DFT results

crystal  space group  functional  result
CaSnF4  P4/mmm  HSE06 hybrid DFT  theoretical lowest direct bandgap 5.10 eV; D_calc 4.29 g/cm³; energy above the convex hull of competing phases 82 meV atom⁻¹
Nb2Te2S  P21/m, no. 11  isotropic Eliashberg theory in PBEsol, with spin-orbit coupling  isotropic Migdal–Eliashberg critical temperature including the spin-orbit interaction 0.6 K
AgGa2AsSe2  I-4m2  a search for other structures (HSE06, from learned potentials' guesses)  energy of the lowest competing structure found in a search relative to this crystal 15 meV atom⁻¹
Sr2TmTaO6  P21/c  r2SCAN meta-GGA  κph,a (300 K, r2SCAN BTE) 3.37 W/(m·K); BTE-calculated b-direction phonon thermal conductivity κph at room temperature in r2SCAN 3.37 W/(m·K); c-axis lattice thermal conductivity at room temperature from the Boltzmann transport equation with r2SCAN 3.45 W/(m·K); cutoff MFP giving half of the total lattice thermal conductivity at room temperature by the BTE with the r2SCAN meta-GGA 19.0 nm; isotopically pure average lattice thermal conductivity at room temperature (r2SCAN, BTE) 3.43 W/(m·K); τ_4ph⁻¹/τ_tot⁻¹ for heat-carrying modes (r2SCAN-BTE, T = 300 K) 10.7 %
Ti3NbIn2N2  P3m1  r2SCAN+DMFT at 600 K with no U on the anions  DMFT optical spectral weight below 0.5 eV relative to band theory 98 %; T_vis of a 10 nm metal film from DMFT 25 %; solar absorptance αs of a planar surface (DMFT) 44.8 %; optical absorption coefficient α at λ = 5000 nm (DMFT) 31.0 per μm; 5000 nm optical reflectivity within DMFT 87 %; paramagnetic gap from the DMFT optics calculation 0.0 eV
Pr2Nd3Se6  C2/m  rev-vdW-DF2  volume per atom 28.5 A^3/atom
LaGaTeO6  P312, no. 149  r2SCAN meta-GGA  E_form -2.24 eV atom⁻¹
RaNb2O3(PO4)2  R-3c  HSE06 hybrid DFT  magnetization M 0.00 μB per atom